| Compound | Symmetry | Case | Method | Remark | Result |
|---|---|---|---|---|---|
| (10-10) face of AlN with one F adsorbed on each topmost Al site and one H on each topmost N site | - | etch step *Al + *NH + HCl(g) + H2O(g) → *Al-Cl + *NH-H + H2O(g) (HCl splitting its H-Cl bond over Al and NH, with H2O as the proton's relay), computational cell spanning 0.93 nm² in the surface plane | RPBE//r2SCAN+rVV10 | not checked against measurements; other bonds change too | ΔE_rxn (separated reactants → separated products, best site found) 2.00 eV |
| the aqueous oxidation of the Ge-H bond of Ge(GeH3)2(OH)-H (a cluster model of germanium) by peracetic acid | - | 3 further explicit waters, etchant at 1 mol/L, one-step oxidation | ωB97M-V/C-PCM//B3LYP-D4 | this method missed its lab check; probably too high, as this functional overestimates saddles with a long O-O bond | Gibbs energy at 25 °C of the activated complex (forming Ge···O and H···O, breaking Ge···H and O···O) minus that of the isolated reactants 123.9 kJ/mol |
| Ru | P63/mmc | B migration by the interstitial mechanism, in the fastest direction, along [001] | RPBE + harmonic transition-state theory on rescaled r2SCAN geometries and vibrations | the same calculation in r2SCAN missed its lab check on diffusivities | log₁₀[D(100 °C)/(m² s⁻¹)] -28.7; log₁₀[D(400 °C)/(m² s⁻¹)] -18.7; log₁₀[D(800 °C)/(m² s⁻¹)] -14.0; diffusion Ea (local Arrhenius slope, 400 °C) 1.67 eV; log10 D0 (D0 in m²/s, T = 400 °C) -6.2 |
| model native oxide of W: a-WO3, 4.1 OH nm⁻² | - | reaction O-H* + HfCl4 → O-HfCl3* + HCl at a full inhibitor layer of (dimethylamino)trimethylsilane (bound by SiMe3(NMe2) + H* → SiC3H9* + C2H7N; 2.7 per nm²), less one molecule per cell,, cell footprint 1.46 nm², gas pressure set to 10 Pa | transition-state theory on ωB97M-V//r2SCAN+rVV10 | not checked against measurements; from a constrained structure, not a true saddle; one patch of a glass that a learned potential made; with estimated vibrations | activation energy of the reaction from the adsorbed state, from the local Arrhenius slope at 250 °C 1.87 eV; log10[k(250 °C)/s⁻¹] for the adsorbed precursor state reacting -5.0; log10 of the reaction probability per surface collision at 250 °C -11.0 |
| tantalum nitride | P-62m, #189 | diffusion of interstitial hydrogen | DFT (r2SCAN) | not checked against measurements | classical energy barrier to three-dimensional migration (no ZPE) 3.07 eV; ZPE-corrected migration barrier for 3D diffusion 3.12 eV |
| elementary step HCOOH* + Cl* → HCOO* + HCl* on Rh(111) | - | - | rev-vdW-DF2 | - | O-H bond length in the transition state (breaking bond) 2.61 angstrom; forming H-Cl bond distance at the TS 1.31 angstrom; magnitude of the TS imaginary frequency with the slab atoms held fixed 54 cm-1; net Bader charge of the adsorbate at the transition state -0.52 e; ZPVE correction to the forward barrier height -0.10 eV |
| amorphous InGaZnO4 of low density (5.24 g/cm³) | - | O atom (bonded to 1 In and 2 Ga; 2.38 Å from the defect) at an O vacancy holding one H (charge +1; as H on metal; the missing O was bonded to 2 In, 1 Ga and 1 Zn; nearest metals Ga at 1.8 Å, Zn at 2.0 Å, In at 2.5 Å, In at 3.1 Å and In at 3.7 Å) | DFT (r2SCAN) | such values missed their lab check; a learned potential made the glass | oxygen-17 quadrupolar coupling C_Q 4.25 MHz; EFG asymmetry parameter η 0.34 |
| gaseous CoCp(PH3)⁺ | - | quartet, cation of: (cyclopentadienyl)(phosphine)cobalt | ωB97X-D3(BJ) | - | Hirshfeld charge on Co 0.37 e; Hirshfeld partial charge on the cyclopentadienyl (Cp) ligand 0.21 e; phosphine ligand charge (Hirshfeld) 0.42 e; integrated spin density on the Co atom (Hirshfeld partitioning) 2.55; Cp spin population (Hirshfeld) 0.39; Hirshfeld ρ_spin(PH₃) 0.05 |